Computed values

Task: estimate the r²SCAN molecular dynamics result for the recoil ejection of GeH2 from the surface of H-terminated Si₀.₅Ge₀.₅(100)-(2×1) (one H per dimer atom) after addition of 4.9 HCl per nm² (kick along the outward normal to the group GeH2 as a whole, which has 1 Ge-Si and 1 Ge-Ge bonds to the surface and whose Ge lies 3.36 Å below the highest atom, 1.22 nm² cell at 0 K, one trajectory after a recoil of 5.831 eV).
Answer: kinetic energy of the GeH2 along the normal (at 13.99 fs) 4.97 eV, kinetic energy of the GeH2 along the normal (at 29.39 fs) 3.35 eV, kinetic energy of the GeH2 along the normal (at 49.19 fs) 1.72 eV, kinetic energy of the GeH2 along the normal (at 77.79 fs) 0.69 eV, kinetic energy of the GeH2 along the normal (at 123.2 fs) 0.36 eV and kinetic energy of the GeH2 along the normal (at 180.55 fs) 0.27 eV